{"formula": "cubic perovskite potassium copper trifluoride", "case": "Fe_{Cu} defect, 1 out of 7", "xc": "DFT (PBEsol)", "max. atomic spin moment ms [μ_B]": 3.858}
{"formula": "double perovskite Sr2AlTaO6", "sg": "Fm-3m", "case": "Zn substituting for Ta, 1 in 4", "xc": "WC", "max. atomic spin moment ms [μ_B]": 0.280}
{"formula": "K2PuCl6", "sg": "C2/m", "xc": "TASK", "max. atomic spin moment ms [μ_B]": 4.447}
{"formula": "U4O8BrCl3", "case": "ultrathin sheet", "xc": "DFT (PBEsol)", "max. atomic spin moment ms [μ_B]": 0.856, "mixing enthalpy ΔH_mix with respect to UO2Br and UO2Cl in the same 2D structure [meV/atom]": 0.074}
{"formula": "Cs2VF4(100)", "sg": "I4/mmm", "case": "10.6 Å thin film", "xc": "r2SCAN+D3(BJ)-ATM", "remark": "not the ground state", "max. atomic spin moment ms [μ_B]": 2.436}
{"formula": "FeF2 (ferrous fluoride)", "sg": "Pa-3", "xc": "r2SCAN+rVV10", "max. atomic spin moment ms [μ_B]": 3.615, "experimental value": "FeF2 (P42/mnm): ordered moment = 4 μB (for Fe, 23 K)"}
{"formula": "ScFe2SnO6", "sg": "R3", "xc": "HSE12", "max. atomic spin moment ms [μ_B]": 4.174}
{"formula": "W2MoVO8", "sg": "Cmmm", "xc": "hybrid DFT (HSE06)", "max. atomic spin moment ms [μ_B]": 1.804}
{"formula": "K2VBr6", "sg": "C2/m", "xc": "DFT (r2SCAN)", "max. atomic spin moment ms [μ_B]": 1.086}
{"formula": "Sr3PbCu2O6", "sg": "C2", "xc": "HSE12", "remark": "doubtful", "max. atomic spin moment ms [μ_B]": 0.641}
{"formula": "Fe2CoNi(11-20)", "sg": "R3m", "case": "4.9 Å thin film", "xc": "hybrid DFT (HSE06)", "max. atomic spin moment ms [μ_B]": 3.323}
{"formula": "YbPt3", "sg": "Pm-3m", "case": "Ir substituting for Pt, 1 in 24", "xc": "DFT (PBEsol)", "remark": "doubtful", "max. atomic spin moment ms [μ_B]": 0.512}
{"formula": "RbEuS2", "sg": "R-3m", "case": "(11-20) surface, 4.1 Å film", "xc": "hybrid DFT (HSE06)", "remark": "doubtful: the result may have an error that comes from the set-up or the analysis", "max. atomic spin moment ms [μ_B]": 6.162}
{"formula": "CoNi3Cu4(11-20)", "sg": "R3m", "case": "3.7 Å thin film", "xc": "DFT (r2SCAN)", "max. atomic spin moment ms [μ_B]": 2.083}
{"formula": "RbK2OsO4(100)", "sg": "I-4m2", "case": "6.3 Å thin film", "xc": "LDA+SOC", "max. atomic spin moment ms [μ_B]": 0.522, "maximum on-site orbital magnetic moment (absolute value) [μ_B]": 0.388}
{"formula": "BaNiF4", "sg": "Cmc21", "case": "(010) surface, 7.2 Å film", "xc": "hybrid DFT (HSE06)", "max. atomic spin moment ms [μ_B]": 1.798}